DFT results

crystal  symmetry  case  functional  mean atomic volume [A^3/atom]
CdZn2O3  No. 36  -  GGA-PBE  14
WMoSe4  No. 187  biaxially strained by +0.8% in the (0001) plane  LDA  20
Li2LaCd  No. 225  -  MACE-MPA-0 (machine-learned potential)  23
TaW3Ag  Cm  at 7.5 GPa  SevenNet-l3i5 (machine-learned potential)  16